DFT results

Compound; System; Method; Remark; Result
clean molybdenum (110) surface; "reaction InMe3 → InMe2* + Me* (InMe3 = trimethylindium) at a full inhibitor layer of butanethiol (bound by BuSH → C4H9S* + ½ H2; 5.9 per nm²), in-plane cell area 1.54 nm²"; rev-vdW-DF2//r2SCAN+rVV10; "not checked against measurements; the inhibitors move aside, over an unknown barrier"; adsorbed-product state energy with respect to the isolated reactants 1.46 eV
CH₂CHCHCH₂ + O → CH₂CHCHCH + OH reaction with all species adsorbed on Ru(0001); -; r2SCAN+rVV10//rev-vdW-DF2; not checked against measurements; reaction energy E_rxn, non-interacting separate adsorbates 0.47 eV
reaction CH3* → CH2* + H* on Al-terminated RuAl(100) precovered with 5.6 CH3 per nm²; slab cell with a surface area of 1.07 nm²; r2SCAN+rVV10//rev-vdW-DF2; "not checked against measurements; the layer rearranges into a higher form than its reference, and a lower one may exist"; reaction energy E_rxn, non-interacting separate adsorbates 0.69 eV
HCHO(ads) → CH₂(ads) + O(ads) on the Co(0001) surface; -; optB88-vdW//rev-vdW-DF2; not checked against measurements; reaction energy E_rxn, non-interacting separate adsorbates -0.73 eV
TiN(111) terminated by a full O overlayer where the next N plane would sit, with one H per three O; reaction O-H* + SiMe2(NMe2)2 → O-SiMe2(NMe2)* + HNMe2 (SiMe2(NMe2)2 = bis(dimethylamino)dimethylsilane), in-plane cell area 0.93 nm²; optB88-vdW//r2SCAN+rVV10; not checked against measurements; net reaction energy with reactants and products at infinite separation -1.13 eV
the reaction AlH(CH3)2I* → Al(CH3)2I* + H* on Al-terminated Al3Ta(110); -; rev-vdW-DF2; this method puts whole depositions too far uphill; reaction energy E_rxn, non-interacting separate adsorbates 0.02 eV
clean GaN (101̄0) facet; "reaction Zn(C2H5)2(g) → ZnC2H5* + C2H5* (dissociative adsorption; ZnC2H5 goes to the N atom and C2H5 to the Ga atom) at two bonded surface atoms (bare Ga and bare N), in-plane supercell area 1.32 nm²"; HSE06-D3(BJ)//r2SCAN+rVV10; not checked against measurements; reaction energy relative to the separated reactants -2.88 eV
4H-SiC(0001) slab with every top-layer silicon atom terminated by one OH group; reaction Ru(tmm)(CO)3 → Ru(tmm)(CO)2* + CO (Ru(tmm)(CO)3 = tricarbonyl(trimethylenemethane)ruthenium), in-plane cell area 0.98 nm²; rev-vdW-DF2//r2SCAN+rVV10; "not checked against measurements; on the hexagonally stacked one of this polytype's two terraces"; net reaction energy with reactants and products at infinite separation 1.25 eV